Computed values

| crystal | symmetry | case | method | density of states within about 0.4 eV of the Fermi level [states/eV per atom] |
|---|---|---|---|---|
| W4C3Si | P63/mmc | - | mBEEF | 0.470 |
| As2 Pd7 Sb2 Zn1 | C2/m, monoclinic | In(Zn), 1 in 4 | BEEF-vdW | 0.425 |
| 211 MAX phase Ti2AlC | - | Rh(Ti), 1 in 16 | r2SCAN meta-GGA | 0.448 |
| Al1 Ir2 Sr1 Ta1 | I-4m2, tetragonal | neutral Al(Ir), 25-atom cell | MS-B86bl | 0.701 |